Simulation summary

Q: What does HSE06 ΔSCF on r²SCAN+rVV10 geometries give for a Mo atom (in Cl4Mo; bonded to 4 Cl, and to N of the surface) of the adsorbed product of the step N-H* + MoCl5 → N-MoCl4* + HCl on NH₂- and NH-covered beta-phase Si₃N₄(0001) (6.0 and 6.0 per nm², respectively) (areal coverage of 0.67 per square nanometer) (remark: not checked against measurements; the product may have lower forms; about the mean of a spin-split line; functionals disagree widely; less sure for a transition metal in a compound)?
A: The core-level Mo 3d5/2 binding-energy shift (relative to Mo bonded to 6 C in gaseous hexacarbonylmolybdenum) is 0.05 eV.

Task: estimate the HISS + transition-state theory with a kT/h prefactor result for regular network O atom close to the interface of amorphous HfO₂ on amorphous InGaZn₄O₇ (3.1 Å into the amorphous HfO2 from interface 2, total charge +1, reaction: O-H → H on another O, sought towards the channel's middle) (remark: one path at one site in one model; the products have a lower arrangement; not checked against measurements).
Answer: log10 of the zero-point-corrected reverse rate per second (at 125 °C) 11.0 and log10 of the zero-point-corrected reverse rate per second (at 400 °C) 12.0

Task: estimate the LDA result for P42/nmc-phase HfO₂ (tetragonal) (polar-phase (001) in-plane lattice, ε∥ = -1%, this phase in its lowest-energy epitaxial orientation) (remark: the same calculation in r2SCAN+rVV10 missed its lab check).
Answer: mean static permittivity (at fixed strain) 50.4, static permittivity normal to the film (at fixed strain, with its fourfold axis in the film's plane) 71.7, lowest principal static permittivity (at fixed strain) 17.9, middle principal static permittivity (at fixed strain) 61.6 and highest principal static permittivity (at fixed strain) 71.7

Task: estimate the PBEsol result for B-substituted Al₀.₇₅Sc₀.₂₅N in the zinc blende structure, with a B cation site fraction of 4.17% (no applied stress, one SQS realization with cell contents Al₃₄Sc₁₂B₂N₄₈) (remark: not checked against measurements).
Answer: energy relative to the wurtzite phase 86.6 meV per formula unit

Task: estimate the transition-state theory on HSE06-D3(BJ)//r²SCAN+rVV10 result for the reaction O-H* + Mo(PhEt)2 → O-Mo(PhEt)(PhEt·H)* (Mo(PhEt)2 = bis(ethylbenzene)molybdenum) at a full inhibitor layer of trimethoxy(propyl)silane (bound by Si(nPr)(OMe)3 + H* → SiC5H13O2* + CH4O; 2.8 per nm²) on amorphous SiO₂ with 4.1×10¹⁴ OH/cm² (at a gas pressure of 10 Pa, in a 1.45 nm² simulation cell) (remark: not checked against measurements; an unconfirmed saddle; one patch of a glass that a learned potential made; the slab has a lower form; with estimated vibrations).
Answer: log10 of the rate constant of the reaction from the adsorbed state in s⁻¹ (250 °C) -30.3

Task: estimate the transition-state theory on HSE06-D3(BJ)//r²SCAN+rVV10 result for the reaction SiH2Cl2(g) → SiHCl2* + H* (dissociative adsorption) at facing atoms of two dimer rows (bare Si and bare Si) on clean Si(001)-2×1 (2.36 nm² cell) (remark: r2SCAN+rVV10 missed its lab check on barriers; a state with two lone dangling bonds may have a lower, spin-polarized form).
Answer: log10 of the rate constant of crossing the barrier in s⁻¹ (from the adsorbed state, 1000 °C) 11.8

Task: estimate the optB88-vdW//rev-vdW-DF2 result for the elementary step *Ti(NH₃)F₃ → *Ti(NH₂)(HF)F₂ on the N/Ti-terminated (100) surface of TiN (remark: this method puts whole depositions too far uphill).
Answer: reaction energy (each species adsorbed separately) 1.41 eV

Task: estimate the HSE06 ΔSCF on r²SCAN geometries result for the carbon-oxygen pair (C_Si–O_C) in 4H-carborundum (4H polytype, charge +2, on the Si site with 4 C at 1.88 to 1.89 Å and the C site with 4 Si at 1.88 to 1.90 Å, atom: C with 3 C at 1.52 to 1.53 Å, part of the defect) (remark: such values missed their lab check).
Answer: core-level C 1s binding-energy shift (relative to the mean over C's sites in the perfect crystal) 4.32 eV